Computed values

Fe₅Al₆ (No. 139) / r2SCAN / root-mean-square Fermi velocity: 3.50 10⁵ m/s / plasma frequency along a: 3.70 eV / plasma frequency along b: 3.70 eV / plasma frequency along c: 0.67 eV
Nb₂W₃Mo₂ (No. 166) / r2SCAN / root-mean-square Fermi velocity: 7.90 10⁵ m/s / plasma frequency along a: 6.67 eV / plasma frequency along b: 6.67 eV / plasma frequency along c: 6.18 eV
TmFeAl (No. 38) / r2SCAN / root-mean-square Fermi velocity: 2.56 10⁵ m/s / plasma frequency along a: 1.74 eV / plasma frequency along b: 2.57 eV / plasma frequency along c: 2.45 eV
Zn₅Al₇ (No. 25) / r2SCAN / root-mean-square Fermi velocity: 12.50 10⁵ m/s / plasma frequency along a: 8.66 eV / plasma frequency along b: 9.28 eV / plasma frequency along c: 9.69 eV
MnIr3 (P63/mmc) / r2SCAN / root-mean-square Fermi velocity: 2.32 10⁵ m/s / plasma frequency along a: 2.74 eV / plasma frequency along b: 2.74 eV / plasma frequency along c: 3.74 eV
CaSc2Ti2Rh5 (P4/mmm) / r2SCAN / root-mean-square Fermi velocity: 4.24 10⁵ m/s / plasma frequency along a: 3.16 eV / plasma frequency along b: 3.16 eV / plasma frequency along c: 4.43 eV
FeB-type LaCu / r2SCAN / root-mean-square Fermi velocity: 3.21 10⁵ m/s / plasma frequency along a: 2.85 eV / plasma frequency along b: 2.14 eV / plasma frequency along c: 2.34 eV
C14 ZrAl2 (P63/mmc) / r2SCAN / root-mean-square Fermi velocity: 2.79 10⁵ m/s / plasma frequency along a: 1.86 eV / plasma frequency along b: 1.86 eV / plasma frequency along c: 2.19 eV
Ti₂Rh₅Sn (No. 55) / r2SCAN / root-mean-square Fermi velocity: 3.38 10⁵ m/s / plasma frequency along a: 2.79 eV / plasma frequency along b: 1.91 eV / plasma frequency along c: 3.38 eV
GdCo₂Si₂ (No. 139) / r2SCAN / root-mean-square Fermi velocity: 3.60 10⁵ m/s / plasma frequency along a: 3.17 eV / plasma frequency along b: 3.17 eV / plasma frequency along c: 3.10 eV
Ni₅IrGa₂ (No. 55) / r2SCAN / root-mean-square Fermi velocity: 2.89 10⁵ m/s / plasma frequency along a: 3.27 eV / plasma frequency along b: 3.31 eV / plasma frequency along c: 3.87 eV
ScAl₂ (No. 65) / r2SCAN / root-mean-square Fermi velocity: 5.08 10⁵ m/s / plasma frequency along a: 3.35 eV / plasma frequency along b: 4.93 eV / plasma frequency along c: 4.06 eV
Ni₈Si (No. 139) / r2SCAN / root-mean-square Fermi velocity: 3.83 10⁵ m/s / plasma frequency along a: 5.35 eV / plasma frequency along b: 5.35 eV / plasma frequency along c: 5.43 eV
YFe₅Al₇ (No. 44) / r2SCAN / root-mean-square Fermi velocity: 3.68 10⁵ m/s / plasma frequency along a: 2.29 eV / plasma frequency along b: 2.89 eV / plasma frequency along c: 3.76 eV
LaAg (No. 62) / r2SCAN / root-mean-square Fermi velocity: 3.21 10⁵ m/s / plasma frequency along a: 2.56 eV / plasma frequency along b: 2.13 eV / plasma frequency along c: 2.34 eV
SrCu₃Al₅ (No. 62) / r2SCAN / root-mean-square Fermi velocity: 5.97 10⁵ m/s / plasma frequency along a: 2.66 eV / plasma frequency along b: 5.41 eV / plasma frequency along c: 3.44 eV